Calculated properties

Q: What does r²SCAN+SOC give for p-type carriers in orthorhombic ordered Cd0.5Zn0.5S in Pmc21?
A: The Seebeck coefficient at 900 K (doping 1e+18 per cm³) is 722 μV/K, the Seebeck coefficient at 900 K (doping 1e+19 per cm³) is 524 μV/K, the Seebeck coefficient at 900 K (doping 1e+20 per cm³) is 331 μV/K and the Seebeck coefficient at 900 K (doping 1e+21 per cm³) is 159 μV/K.